Calculated properties

With r2SCAN meta-GGA, we obtain for orthorhombic iron disilicide a ρ$_{calc}$ of 5.08 g/cc, an energy relative to competing phases of -100 meV/atom and an E$_{coh}$ of 4.95 eV/atom. As measured, it has a density of 4.93 g/cm³ (β, orthorhombic, X-ray).